crystal	space group	system	method	result
Cu3Ag2Sn	Amm2	+3.6% strain along the [100] axis, no transverse cell relaxation	WC	D(E) averaged from about 0.2 eV below to about 0.2 eV above EF 0.302 states/eV per atom
SrRuFeP2	I-4m2	-	WC	D(E) averaged from about 0.2 eV below to about 0.2 eV above EF 0.441 states/eV per atom
Ru3NiGe4	Pm	-	PBEsol	E_f -0.29 eV atom⁻¹
Sn3O4	P21/c	-	N12-SX	theoretical Eg (direct) 2.861 eV
UPtP2	P4/nmm	-	PBEsol	cell volume per atom 16.4 A^3/atom
Zn4S2SeTe	Fmm2	-	r²SCAN	cell volume per atom 22.4 A^3/atom
Mn2PtAl3	Pmmm	AFM ↑↑↓↓	PBEsol	D(E) averaged from about 0.4 eV below to about 0.4 eV above EF 0.602 states/eV per atom; max. atomic spin moment ms 1.676 μ_B; energy relative to the ferromagnetically initialized state -16.42 meV per Mn atom
Sb2O3	P63mc	pressurized to 12 GPa	MS-B86bl	hole conductivity effective mass (directional harmonic mean) 0.705 m_0
C6H6N4O2	P-1	-1% (100) biaxial strain	SevenNet-0+D3(BJ) (machine-learned potential)	strain-induced change in total energy 0.214 meV atom⁻¹; average of the two in-plane principal stresses (tension taken as positive) -0.379 GPa
Mn2FePtNi8	Cm	+0.8% (100) biaxial strain	PBEsol	magnetic moment 1.21 μB per atom
Ni3O4	Cmmm	-1.5% biaxial strain in the (001) plane	PET-OMAD-S (machine-learned potential)	strain-induced change in total energy 3.133 meV atom⁻¹; average of the two in-plane principal stresses (tension taken as positive) -3.653 GPa
Pb2H7NS	Cc	-	HSE06	theoretical band gap 2.08 eV
InAlTe2	R3m	-	PET-OMAD-S (machine-learned potential)	Debye temperature from elastic constants 208.1 K
VGaGe	P3112	-	MS1	theoretical band gap 0.00 eV
C6H4F8N2O6	P-1	+1.6% biaxial strain in the (100) plane	HISS	theoretical Eg (direct) 7.388 eV
VCu2	Immm	-	PET-OMat-S (machine-learned potential)	cell volume per atom 12.2 A^3/atom